{"compound": "PbSiTeO₆", "space_group": "P312, no. 149", "method": "a calculation of effective masses (r2SCAN on HSE06's structure, without spin-orbit coupling)", "distance from the holes' edge to the other spin's [eV]": 0.00}
{"compound": "Cs3Cd4As4", "space_group": "I4/mmm", "method": "r2SCAN meta-GGA", "density [g/cm³]": 5.58, "energy above competing phases [meV/atom]": 35, "cohesive energy [eV/atom]": 2.08, "states at Fermi level [per eV per atom]": 0.38}
{"compound": "AlTeBr₃Cl₄", "space_group": "R3m, no. 160", "method": "r2SCAN+D4", "density [g/cm³]": 2.83}
{"compound": "Li₂Ca₂(CO₃)₃", "space_group": "R32, no. 155", "method": "r2SCAN meta-GGA", "volume [Å³/atom]": 12.1}
{"compound": "Zr₂Ni₁₂P₇", "space_group": "P6̄, no. 174", "method": "r2SCAN meta-GGA", "density [g/cm³]": 7.42, "energy above competing phases [meV/atom]": 1, "cohesive energy [eV/atom]": 5.11, "states at Fermi level [per eV per atom]": 0.35}
{"compound": "K₂CdF₄", "space_group": "I4/mmm, no. 139", "method": "vdW-DF3-opt2", "density [g/cm³]": 3.47, "energy above competing phases [meV/atom]": 30}
{"compound": "alpha-NaFeO2-type KBiSe₂", "system": "temperature: 300, doping: 20", "method": "r2SCAN meta-GGA", "complexity factor with 10²⁰ electrons per cm³ at 300 K": 1.5, "ratio of the best axis's peak power factor with electrons at 300 K to the worst axis's at that doping": 18.3, "complexity factor with 10²⁰ holes per cm³ at 300 K": 11.4, "ratio of the best axis's peak power factor with holes at 300 K to the worst axis's at that doping": 20.7}
{"compound": "ordered Na₀.₅Li₀.₅RaF₃", "space_group": "Fm3̄m, no. 225", "method": "r2SCAN+rVV10", "formation energy [eV/atom]": -3.72}
{"compound": "ordered Mg₀.₅Cd₀.₅S₂C₂N₂", "space_group": "I4̄, no. 82", "method": "r2SCAN meta-GGA", "formation energy [eV/atom]": -0.15}
{"compound": "scandium tantalate", "space_group": "I4₁md, no. 109", "method": "PBEsol, of the electrons alone", "refractive index": 2.296, "birefringence": 0.085}
{"compound": "MoPt", "space_group": "Pmma", "method": "isotropic Eliashberg theory in PBEsol", "superconducting temperature by isotropic Eliashberg theory [K]": 1.6}
{"compound": "PbYBiSe₄", "space_group": "P2/m, no. 10", "method": "r2SCAN meta-GGA", "formation energy [eV/atom]": -1.09}
{"compound": "titanium monosulfide", "space_group": "P6₃/mmc, no. 194", "method": "r2SCAN meta-GGA", "share of sunlight that a flat surface absorbs [%]": 41, "plasmonic quality −ε1/ε2 at 633 nm": 0.22, "reflectance at 633 nm [%]": 56, "transmittance of daylight through a film 10 nm thick [%]": 28, "contrast of the reflectance between polarisations at 633 nm [points]": 6, "mean ε2 of the transitions between bands from 800 to 2500 nm": 40.0}
{"compound": "ZrTiInN", "space_group": "P3̄m1, no. 164", "method": "r2SCAN meta-GGA", "net magnetic moment [μB/atom]": 0.00}
{"compound": "ReB₆", "space_group": "P6̄m2, no. 187", "method": "DFT (PBEsol)", "density [g/cm³]": 7.45, "states at Fermi level [per eV per atom]": 0.28}
{"compound": "Sn2OF2", "space_group": "C2/m", "method": "an optimally tuned hybrid with spin-orbit coupling", "calculated band gap [eV]": 4.00}